Relaxed structures from a DFT study of Bi on Al's site in Ga3AlP4 (P-43m)

They can include metastable forms and reference structures, such as a clean host or a free molecule. Learned potentials proposed many of the starting structures, and made any amorphous part.

A periodic cell (Al11BiGa36P48, charge +1, atomic moments summing to 0.5 μB), relaxed in r2SCAN:
96
Lattice="5.4595 10.9189 5.4595 5.4595 5.4595 -10.9189 -5.4595 10.9189 -5.4595" pbc="T T T"
Ga 0.013 13.591 -13.594
P 1.363 15.01 -12.28
P 4.095 23.202 -12.281
Ga 2.671 8.239 -10.896
Al 0.005 10.916 -10.919
Al 5.457 10.92 -10.919
Ga 2.732 13.64 -10.912
Al -0.001 16.375 -10.913
Ga 2.726 19.103 -10.909
Al 5.456 21.824 -10.92
P 4.089 9.559 -9.551
P 1.361 12.28 -9.56
P -1.37 15.017 -9.557
P 4.091 15.011 -9.554
P 1.359 17.741 -9.555
P 4.088 20.475 -9.553
P 6.818 23.197 -9.559
Ga -2.67 10.94 -8.254
Ga 0.002 8.189 -8.187
Ga 2.722 10.928 -8.184
Ga 5.448 13.637 -8.191
Ga 0.007 13.653 -8.204
Ga 2.73 16.378 -8.193
Ga 8.136 16.355 -8.241
Ga 5.451 19.103 -8.194
Ga 2.721 21.831 -8.189
Ga 2.665 5.48 -8.125
Ga 5.434 8.248 -8.123
P 4.087 6.826 -6.81
P 1.361 9.557 -6.829
P 6.829 9.586 -6.79
P -1.354 12.285 -6.832
P 4.09 12.28 -6.819
P 1.369 15.005 -6.841
P 6.813 15.011 -6.83
P 4.098 17.74 -6.83
P 1.361 20.47 -6.826
P 6.801 20.492 -6.842
P 4.078 23.178 -6.798
Ga 2.731 2.73 -5.455
Al -0.002 5.458 -5.453
Al 0.004 10.916 -5.46
Ga 2.727 13.648 -5.462
Ga 8.124 13.59 -5.479
Ga -2.666 13.708 -5.484
Al 0.018 16.373 -5.487
Al 5.447 16.371 -5.462
Ga 2.734 19.107 -5.473
Ga -2.679 8.132 -5.443
Ga 2.713 8.193 -5.45
Al 5.43 10.913 -5.44
P 1.358 6.82 -4.097
P -1.362 9.55 -4.095
P 4.077 9.546 -4.088
P 1.362 12.283 -4.101
P 6.787 12.262 -4.08
P -1.332 15.044 -4.089
P 4.091 15.01 -4.096
P 1.378 17.722 -4.131
P 6.812 17.737 -4.098
P 4.122 20.458 -4.123
P -3.933 12.463 -3.932
P 9.372 14.849 -3.924
Ga 0.022 2.779 -2.788
Ga -0.022 19.049 -2.793
Ga -2.728 5.459 -2.726
Ga 2.734 5.468 -2.735
Ga 0.007 8.18 -2.725
Ga 5.456 8.188 -2.732
Ga -2.682 10.898 -2.68
Ga 2.723 10.918 -2.729
Ga 0.009 13.644 -2.731
Ga 5.445 13.648 -2.724
Ga 2.729 16.372 -2.736
P 1.533 20.309 -1.545
P 1.365 4.101 -1.369
P -1.366 6.824 -1.365
P 4.1 6.821 -1.369
P 1.365 9.55 -1.366
P 4.087 12.281 -1.362
P 1.365 15.016 -1.37
P 4.119 17.719 -1.379
P -1.344 12.291 -1.343
P 6.795 14.999 -1.335
Ga 2.728 8.177 -0.009
Al -0.003 10.901 -0.002
Al 5.453 10.911 -0.012
Ga 2.724 13.644 -0.007
Bi 0.001 21.829 0.003
P 1.338 12.287 1.338
P 4.077 15.033 1.343
P 1.361 6.824 1.362
P 4.088 9.551 1.356
P 6.818 12.277 1.351
Ga 2.727 5.462 2.728
P 3.933 12.448 3.933

A periodic cell (Al5BiGa18P24, charge -2), relaxed in r2SCAN with forces of up to 0.18 eV/Å left:
48
Lattice="-5.4595 -5.4595 5.4595 -5.4595 5.4595 5.4595 -5.4595 0 -10.9189" pbc="T T T"
P -6.815 1.306 -6.892
P -9.445 3.906 -6.908
Ga -8.171 -2.729 -5.476
Al -5.464 -0.017 -5.529
Ga -8.149 2.62 -5.483
P -6.803 -1.346 -4.123
P -9.561 1.329 -4.115
P -9.42 -3.987 -3.968
P -12.373 3.871 -3.97
Ga -2.826 -0.009 -2.852
Ga -8.185 -0.008 -2.754
Ga -10.928 -2.73 -2.727
Ga -5.453 -2.708 -2.748
Ga -10.915 2.608 -2.689
P -6.84 -4.06 -1.374
P -4.075 -1.362 -1.381
P -9.577 -1.326 -1.375
P -6.825 1.389 -1.43
P -9.553 4.058 -1.382
P -12.309 1.308 -1.332
Al -5.466 0.029 -0.103
Ga -8.21 -2.683 -0.036
Al -10.926 -0.007 0.027
Ga -8.176 2.732 -0.017
P -9.618 -4.081 1.255
P -12.293 -1.393 1.337
P -6.831 -1.269 1.256
P -4.087 1.33 1.299
P -9.557 1.373 1.346
P -6.826 4.091 1.364
Ga -5.465 -2.643 2.618
Ga -10.91 -2.706 2.692
Ga -13.614 -0.038 2.748
Ga -8.2 -0.009 2.705
Ga -2.757 -0.042 2.693
Ga -5.441 2.667 2.687
P -7.241 -3.667 3.655
P -4.125 -1.381 4.09
P -9.644 -1.275 4.078
P -6.824 1.346 4.071
Bi -5.667 -5.191 5.321
Ga -8.279 -2.647 5.44
Al -5.476 -0.002 5.438
Al -10.991 0.033 5.453
Ga -8.217 2.652 5.453
P -6.824 -1.378 6.791
P -9.596 1.325 6.832
Ga -8.197 -0.035 8.178

A periodic cell (Al5BiGa18P24, charge +2), relaxed in HSE06:
48
Lattice="-5.4595 -5.4595 5.4595 -5.4595 5.4595 5.4595 -5.4595 0 -10.9189" pbc="T T T"
P -6.811 1.359 -6.821
Ga -8.132 -2.674 -5.493
Al -5.451 -0.001 -5.451
Ga -8.138 2.69 -5.404
P -6.813 -1.348 -4.085
P -9.552 1.355 -4.094
P -9.436 -3.982 -3.979
Ga -2.79 -0.047 -2.788
Ga -10.949 -2.672 -2.674
Ga -8.181 0.004 -2.722
Ga -10.864 2.689 -2.682
Ga -5.46 2.723 -2.722
P -6.816 -4.08 -1.357
P -4.115 -1.36 -1.369
P -9.543 -1.348 -1.352
P -12.274 1.357 -1.35
P -6.826 1.371 -1.369
P -9.551 4.098 -1.35
Ga -8.19 -2.73 -0.002
Al -10.901 0.002 0.016
Al -5.48 0.002 -0.017
Bi -0.001 0 -0.002
Ga -8.19 2.715 -0.002
P -4.106 1.356 1.348
P -6.829 4.098 1.348
P -9.564 -4.08 1.355
P -12.265 -1.361 1.367
P -6.839 -1.349 1.35
P -9.553 1.371 1.366
P -1.485 -1.478 1.482
Ga -5.432 -2.672 2.672
Ga -8.2 0.004 2.72
Ga -10.919 2.723 2.719
Ga -5.516 2.689 2.68
Ga -13.59 -0.046 2.785
Ga -2.78 0.052 2.773
P -6.945 -3.981 3.977
P -4.108 -1.364 4.105
P -9.569 -1.348 4.083
P -6.828 1.355 4.092
Ga -8.242 2.691 5.401
Ga -8.25 -2.674 5.491
Al -10.93 0 5.45
Al -5.461 0.014 5.459
P -6.814 -1.364 6.812
P -9.568 1.36 6.819
Ga -8.142 0.052 8.143
P -9.434 -1.479 9.435

A periodic cell (Al5BiGa18P24, charge +1, net moment 1 μB), relaxed in HSE06 with forces of up to 0.17 eV/Å left:
48
Lattice="-5.4595 -5.4595 5.4595 -5.4595 5.4595 5.4595 -5.4595 0 -10.9189" pbc="T T T"
P -9.567 -1.356 -6.808
P -6.793 1.35 -6.836
Bi -10.915 -5.451 -5.459
Ga -8.129 -2.665 -5.474
Al -10.914 0.018 -5.461
Al -5.434 0.009 -5.468
Ga -8.133 2.688 -5.436
P -12.261 -1.356 -4.115
P -6.791 -1.326 -4.091
P -9.549 1.367 -4.097
P -12.426 3.946 -3.95
P -9.396 -3.936 -3.942
Ga -13.598 0.032 -2.766
Ga -2.778 -0.015 -2.786
Ga -10.927 -2.664 -2.679
Ga -5.455 -2.722 -2.734
Ga -8.181 0.012 -2.73
Ga -10.886 2.687 -2.68
P -4.095 -1.358 -1.37
P -6.82 1.38 -1.377
P -9.542 4.098 -1.361
P -6.803 -4.068 -1.34
P -9.546 -1.322 -1.341
P -12.276 1.351 -1.332
Ga -8.184 -2.707 -0.002
Al -10.905 0.011 0.035
Al -5.465 0.01 -0.035
Ga -8.185 2.723 -0.003
P -9.564 -4.068 1.338
P -6.824 -1.323 1.34
P -4.093 1.35 1.329
P -12.274 -1.36 1.368
P -9.55 1.381 1.373
P -6.827 4.097 1.355
Ga -10.914 -2.723 2.731
Ga -5.443 -2.667 2.677
Ga -8.19 0.012 2.726
Ga -5.486 2.687 2.675
Ga -13.588 -0.014 2.783
Ga -2.771 0.032 2.762
P -6.968 -3.943 3.944
P -9.576 -1.328 4.089
P -6.821 1.367 4.093
Ga -8.238 2.688 5.429
Ga -8.237 -2.669 5.471
Al -10.933 0.008 5.467
P -9.574 1.35 6.833
P -9.406 -1.512 9.405

A periodic cell (Al5BiGa18P24), relaxed in HSE06 with forces of up to 0.12 eV/Å left:
48
Lattice="-5.4595 -5.4595 5.4595 -5.4595 5.4595 5.4595 -5.4595 0 -10.9189" pbc="T T T"
P -9.379 3.909 -6.989
P -9.572 -1.352 -6.793
P -6.784 1.341 -6.841
Ga -8.126 -2.658 -5.452
Al -10.915 0.019 -5.452
Al -5.425 0.014 -5.477
Bi -10.911 -5.451 -5.442
Ga -8.128 2.682 -5.448
P -12.253 -1.354 -4.11
P -6.773 -1.31 -4.087
P -9.546 1.37 -4.089
P -9.355 -3.889 -3.898
P -12.455 3.898 -3.913
Ga -2.77 0.012 -2.777
Ga -10.907 -2.66 -2.672
Ga -5.453 -2.715 -2.722
Ga -13.599 0.011 -2.747
Ga -8.179 0.014 -2.727
Ga -10.904 2.68 -2.667
P -4.081 -1.36 -1.369
P -6.814 1.381 -1.373
P -9.537 4.094 -1.36
P -6.793 -4.063 -1.317
P -9.546 -1.303 -1.321
P -12.277 1.342 -1.307
Ga -8.18 -2.694 0.007
Al -5.45 0.012 -0.041
Ga -8.183 2.724 0.003
Al -10.911 0.013 0.058
P -9.569 -4.061 1.33
P -6.815 -1.305 1.338
P -4.083 1.342 1.324
P -12.282 -1.36 1.381
P -9.548 1.384 1.388
P -6.831 4.09 1.371
Ga -10.911 -2.716 2.735
Ga -5.453 -2.664 2.686
Ga -8.185 0.012 2.739
Ga -5.461 2.682 2.68
Ga -13.591 0.013 2.79
Ga -2.766 0.009 2.763
P -6.994 -3.905 3.921
P -9.588 -1.313 4.102
P -6.821 1.371 4.1
Ga -8.233 -2.664 5.463
Al -10.941 0.009 5.492
Ga -8.241 2.678 5.459
P -9.582 1.335 6.853

A periodic cell (Al5BiGa18P24, charge -1, net moment 1 μB), relaxed in HSE06:
48
Lattice="-5.4595 -5.4595 5.4595 -5.4595 5.4595 5.4595 -5.4595 0 -10.9189" pbc="T T T"
P -6.775 1.339 -6.851
P -9.57 -1.344 -6.802
Ga -8.113 -2.628 -5.464
Al -10.904 0.016 -5.457
Al -5.411 0.019 -5.489
Ga -8.13 2.695 -5.47
Bi -10.83 5.372 -5.385
P -12.248 -1.347 -4.123
P -6.755 -1.296 -4.097
P -9.541 1.376 -4.101
P -9.336 -3.823 -3.892
Ga -13.591 0.005 -2.76
Ga -2.746 0.024 -2.767
Ga -5.453 -2.721 -2.731
Ga -10.905 -2.632 -2.67
Ga -8.181 0.009 -2.742
Ga -10.911 2.698 -2.69
P -4.081 -1.362 -1.383
P -6.814 1.38 -1.382
P -9.537 4.1 -1.382
P -6.785 -4.067 -1.324
P -9.541 -1.292 -1.315
P -12.276 1.346 -1.32
Al -5.447 0.01 -0.052
Ga -8.169 -2.701 0
Al -10.917 0.017 0.05
Ga -8.189 2.721 -0.013
P -9.55 -4.062 1.331
P -6.803 -1.316 1.337
P -4.08 1.334 1.304
P -12.29 -1.355 1.371
P -9.548 1.383 1.38
P -6.834 4.086 1.354
Ga -5.471 2.667 2.649
Ga -10.909 -2.72 2.723
Ga -5.451 -2.683 2.692
Ga -8.179 0.013 2.729
Ga -13.602 0.035 2.766
Ga -2.764 0.007 2.754
P -3.915 3.885 3.876
P -6.939 -3.947 3.965
P -9.575 -1.325 4.092
P -6.816 1.366 4.093
Ga -8.214 -2.681 5.449
Ga -8.258 2.663 5.439
Al -10.933 0.004 5.482
P -9.585 1.324 6.845
P -7.033 3.884 6.992

A periodic cell (Al5BiGa18P24, charge -2), relaxed in HSE06:
48
Lattice="-5.4595 -5.4595 5.4595 -5.4595 5.4595 5.4595 -5.4595 0 -10.9189" pbc="T T T"
P -6.781 1.328 -6.855
Ga -8.136 -2.599 -5.49
Al -5.407 0.021 -5.488
Ga -8.169 2.704 -5.489
Bi -10.542 5.091 -5.089
P -6.764 -1.286 -4.109
P -9.567 1.373 -4.11
P -9.337 -3.728 -3.878
Ga -8.211 -0.003 -2.755
Ga -5.474 -2.713 -2.729
Ga -10.946 -2.604 -2.674
Ga -2.696 0.081 -2.712
Ga -10.947 2.711 -2.713
P -4.093 -1.347 -1.406
P -6.834 1.373 -1.39
P -9.56 4.096 -1.388
P -6.813 -4.074 -1.338
P -9.566 -1.282 -1.305
P -12.306 1.339 -1.321
Al -5.466 0.001 -0.06
Ga -8.181 -2.696 -0.002
Ga -8.211 2.725 -0.016
Al -10.951 0.017 0.055
P -9.535 -4.07 1.349
P -6.82 -1.319 1.342
P -4.099 1.343 1.27
P -6.869 4.099 1.348
P -12.32 -1.358 1.367
P -9.573 1.381 1.381
P -1.66 -1.607 1.541
Ga -5.508 2.652 2.61
Ga -10.924 -2.718 2.711
Ga -5.52 -2.724 2.73
Ga -13.663 0.036 2.723
Ga -8.204 0.01 2.725
Ga -2.792 0.026 2.738
P -3.916 3.842 3.796
P -6.812 -4.061 4.106
P -9.589 -1.333 4.089
P -4.138 -1.336 4.091
P -6.838 1.365 4.088
Ga -8.191 -2.724 5.39
Ga -8.309 2.652 5.421
Al -10.961 0.003 5.469
Al -5.463 0.006 5.46
P -6.827 -1.342 6.783
P -9.633 1.331 6.838
Ga -8.167 0.017 8.14

A periodic cell (Al5BiGa18P24, charge +2), relaxed in DD-RSH-CAM with forces of up to 0.11 eV/Å left:
48
Lattice="-5.4595 -5.4595 5.4595 -5.4595 5.4595 5.4595 -5.4595 0 -10.9189" pbc="T T T"
P -6.807 1.353 -6.823
Ga -8.133 -2.675 -5.492
Al -5.45 0 -5.454
Ga -8.136 2.689 -5.407
P -6.808 -1.344 -4.089
P -9.557 1.355 -4.1
P -9.442 -3.988 -3.985
Ga -13.601 0.05 -2.774
Ga -2.789 -0.045 -2.787
Ga -10.947 -2.673 -2.675
Ga -8.183 0.004 -2.726
Ga -10.867 2.689 -2.681
Ga -5.46 2.724 -2.723
P -6.813 -4.082 -1.353
P -4.115 -1.356 -1.366
P -6.825 1.369 -1.368
P -9.546 -1.342 -1.348
P -12.273 1.351 -1.343
P -9.555 4.1 -1.349
Ga -8.191 -2.729 -0.002
Al -10.9 0.003 0.019
Al -5.481 0.002 -0.02
Ga -8.19 2.716 -0.002
P -6.837 -1.343 1.346
P -4.107 1.351 1.341
P -6.825 4.101 1.347
P -9.568 -4.082 1.351
P -12.265 -1.358 1.364
P -9.555 1.37 1.366
P -1.479 -1.474 1.475
Ga -5.434 -2.672 2.672
Ga -8.198 0.005 2.723
Ga -10.919 2.724 2.72
Ga -5.513 2.688 2.678
Ga -13.592 -0.045 2.784
Ga -2.781 0.05 2.771
P -6.938 -3.987 3.983
P -4.112 -1.363 4.109
P -9.573 -1.343 4.087
P -6.823 1.356 4.099
Ga -8.245 2.69 5.405
Bi -5.46 -5.457 5.457
Ga -8.248 -2.674 5.49
Al -10.931 0.001 5.452
Al -5.461 0.013 5.459
P -6.81 -1.363 6.809
P -9.573 1.354 6.822
P -9.44 -1.475 9.441

A periodic cell (Al5BiGa18P24, charge +1, net moment 1 μB), relaxed in DD-RSH-CAM:
48
Lattice="-5.4595 -5.4595 5.4595 -5.4595 5.4595 5.4595 -5.4595 0 -10.9189" pbc="T T T"
P -9.395 3.933 -6.981
P -6.79 1.343 -6.832
Bi -10.903 -5.452 -5.451
Ga -8.123 -2.66 -5.482
Al -10.914 0.02 -5.46
Al -5.431 0.01 -5.47
Ga -8.127 2.685 -5.431
P -12.256 -1.353 -4.12
P -6.785 -1.317 -4.096
P -9.552 1.362 -4.101
P -9.382 -3.918 -3.93
Ga -13.596 0.034 -2.767
Ga -2.78 -0.017 -2.788
Ga -10.931 -2.659 -2.671
Ga -5.459 -2.722 -2.737
Ga -8.181 0.012 -2.731
Ga -10.882 2.684 -2.677
P -4.104 -1.354 -1.372
P -6.816 1.374 -1.373
P -9.546 4.101 -1.355
P -6.796 -4.073 -1.333
P -9.549 -1.312 -1.334
P -12.269 1.344 -1.326
Ga -8.184 -2.706 -0.004
Al -10.904 0.012 0.039
Al -5.464 0.009 -0.038
Ga -8.186 2.72 -0.004
P -9.568 -4.07 1.332
P -6.821 -1.318 1.333
P -4.101 1.346 1.323
P -6.826 4.1 1.349
P -12.268 -1.353 1.368
P -9.553 1.377 1.371
Ga -10.914 -2.724 2.731
Ga -5.442 -2.666 2.673
Ga -8.19 0.01 2.726
Ga -5.491 2.686 2.672
Ga -13.587 -0.015 2.787
Ga -2.776 0.034 2.761
P -6.975 -3.936 3.94
P -4.115 -1.352 4.115
P -9.583 -1.321 4.091
P -6.818 1.36 4.097
Ga -8.245 2.684 5.421
Ga -8.244 -2.665 5.473
Al -10.933 0.006 5.468
P -9.578 1.344 6.828
P -6.978 3.931 6.975

A periodic cell (Al5BiGa18P24), relaxed in DD-RSH-CAM:
48
Lattice="-5.4595 -5.4595 5.4595 -5.4595 5.4595 5.4595 -5.4595 0 -10.9189" pbc="T T T"
P -9.376 3.899 -6.994
P -9.573 -1.346 -6.791
P -6.775 1.329 -6.835
Ga -8.121 -2.653 -5.456
Al -10.912 0.019 -5.452
Al -5.416 0.014 -5.474
Bi -10.907 -5.453 -5.436
Ga -8.121 2.678 -5.446
P -12.251 -1.347 -4.113
P -6.769 -1.299 -4.092
P -9.549 1.367 -4.095
P -9.354 -3.882 -3.895
P -12.465 3.884 -3.906
Ga -2.773 0.006 -2.776
Ga -10.914 -2.657 -2.667
Ga -5.457 -2.714 -2.724
Ga -13.599 0.015 -2.745
Ga -8.181 0.015 -2.729
Ga -10.898 2.678 -2.662
P -4.092 -1.355 -1.364
P -6.811 1.378 -1.372
P -9.536 4.098 -1.353
P -6.79 -4.065 -1.312
P -9.554 -1.293 -1.318
P -12.272 1.337 -1.301
Ga -8.179 -2.687 0.004
Al -5.455 0.012 -0.044
Ga -8.185 2.719 0.005
Al -10.913 0.012 0.063
P -9.565 -4.062 1.326
P -6.81 -1.3 1.336
P -4.093 1.337 1.315
P -12.276 -1.358 1.38
P -9.555 1.377 1.386
P -6.83 4.097 1.361
Ga -10.908 -2.717 2.736
Ga -5.448 -2.663 2.684
Ga -8.182 0.014 2.739
Ga -5.469 2.68 2.674
Ga -13.589 0.011 2.791
Ga -2.768 0.015 2.759
P -6.995 -3.904 3.923
P -9.59 -1.306 4.103
P -6.813 1.365 4.107
Ga -8.237 -2.66 5.468
Al -10.942 0.007 5.487
Ga -8.249 2.673 5.452
P -9.589 1.327 6.847

A periodic cell (Al5BiGa18P24, charge -1, net moment 1 μB), relaxed in DD-RSH-CAM:
48
Lattice="-5.4595 -5.4595 5.4595 -5.4595 5.4595 5.4595 -5.4595 0 -10.9189" pbc="T T T"
P -6.772 1.336 -6.851
P -9.574 -1.343 -6.8
Ga -8.108 -2.623 -5.466
Al -10.904 0.016 -5.457
Al -5.41 0.019 -5.491
Ga -8.127 2.694 -5.469
Bi -10.827 5.371 -5.382
P -12.245 -1.346 -4.127
P -6.75 -1.291 -4.098
P -9.544 1.376 -4.104
P -9.331 -3.814 -3.887
Ga -13.588 0.005 -2.76
Ga -2.748 0.025 -2.768
Ga -5.454 -2.722 -2.73
Ga -10.907 -2.628 -2.666
Ga -8.184 0.008 -2.744
Ga -10.91 2.697 -2.688
P -4.084 -1.359 -1.383
P -6.814 1.377 -1.382
P -9.537 4.102 -1.379
P -6.783 -4.071 -1.32
P -9.542 -1.287 -1.309
P -12.273 1.344 -1.316
Al -5.447 0.011 -0.055
Ga -8.168 -2.7 0
Ga -8.189 2.718 -0.012
Al -10.918 0.018 0.053
P -9.553 -4.064 1.326
P -6.8 -1.31 1.333
P -4.081 1.331 1.3
P -12.287 -1.354 1.371
P -9.551 1.38 1.38
P -6.835 4.09 1.351
Ga -5.475 2.664 2.644
Ga -10.907 -2.722 2.724
Ga -5.451 -2.681 2.689
Ga -8.178 0.014 2.73
Ga -13.601 0.035 2.767
Ga -2.767 0.007 2.756
P -3.911 3.876 3.869
P -6.939 -3.947 3.965
P -9.579 -1.319 4.093
P -6.812 1.364 4.097
Ga -8.217 -2.678 5.449
Ga -8.265 2.659 5.436
Al -10.934 0.004 5.484
P -9.587 1.319 6.846
P -7.041 3.875 6.996

A periodic cell (Al5BiGa18P24, charge -2), relaxed in DD-RSH-CAM with forces of up to 0.14 eV/Å left:
48
Lattice="-5.4595 -5.4595 5.4595 -5.4595 5.4595 5.4595 -5.4595 0 -10.9189" pbc="T T T"
P -6.778 1.33 -6.85
Ga -8.134 -2.592 -5.494
Al -10.919 0.004 -5.455
Al -5.406 0.016 -5.491
Ga -8.168 2.709 -5.494
Bi -10.57 5.117 -5.114
P -6.76 -1.286 -4.11
P -9.566 1.377 -4.115
P -9.338 -3.725 -3.879
Ga -8.216 -0.01 -2.758
Ga -5.475 -2.715 -2.725
Ga -10.95 -2.597 -2.673
Ga -2.693 0.082 -2.71
Ga -10.946 2.714 -2.716
P -4.094 -1.341 -1.407
P -6.836 1.372 -1.401
P -9.557 4.096 -1.386
P -6.819 -4.077 -1.335
P -9.568 -1.286 -1.297
P -12.295 1.343 -1.314
Al -5.468 0.009 -0.07
Ga -8.175 -2.694 0.008
Ga -8.211 2.717 -0.017
Al -10.95 0.012 0.059
P -9.535 -4.08 1.342
P -6.804 -1.31 1.343
P -4.103 1.337 1.269
P -6.873 4.104 1.344
P -12.315 -1.362 1.371
P -9.579 1.377 1.382
P -1.666 -1.611 1.534
Ga -5.519 2.646 2.604
Ga -10.911 -2.72 2.714
Ga -5.514 -2.73 2.729
Ga -13.66 0.037 2.724
Ga -8.202 0.009 2.727
Ga -2.789 0.027 2.74
P -3.93 3.844 3.793
P -6.799 -4.071 4.118
P -9.589 -1.325 4.102
P -4.142 -1.331 4.09
P -6.833 1.358 4.096
Ga -8.192 -2.73 5.393
Ga -8.316 2.645 5.414
Al -10.966 0.007 5.472
P -6.831 -1.339 6.778
P -9.63 1.321 6.84
Ga -8.161 0.018 8.149
